At the GFN1-xTB (tight binding) level, PbSi2N4 (Imma) shows an electron effective mass m* of 0.27 m_0. At the r2SCAN meta-GGA level, ZrHfGeO6 (P3m1) shows an electron effective mass m* of 1.25 m_0. According to MS2, Te2MoO9 (Cmmm) has an electron effective mass m* of 0.36 m_0. At the DFT-LDA level, Ga7P6As (Imm2) shows an electron effective mass m* of 0.08 m_0. According to DFT (PBEsol), SnHf2GeO8 (Cmmm) (biaxial ε∥ = -0.5%, (001) plane) has an electron effective mass m* of 0.34 m_0. At the DFT (PBE) level, baddeleyite-type TaNO (+0.75% axial strain in the [100] direction) shows an electron effective mass m* of 0.87 m_0. At the DFT (PBEsol) level, NaSbSeTe (R3m) shows an electron effective mass m* of 0.15 m_0. According to DFT (PBE), CdZn2Se3 (P3m1) has an electron effective mass m* of 0.07 m_0. At the DFT (PBEsol) level, Zr2Pb3O7 (I4/mmm) shows an electron effective mass m* of 0.41 m_0. At the r2SCAN+D3(BJ) level, Ga2SeS (P63mc) (biaxial ε∥ = -1%, (0001) plane) shows an electron effective mass m* of 0.49 m_0. According to DFT (PBEsol), TiZrO4 (P2/c) (biaxial ε∥ = +2%, (010) plane) has an electron effective mass m* of 0.72 m_0. At the DFT (PBE) level, cubic ZnRbF3 shows an electron effective mass m* of 0.42 m_0.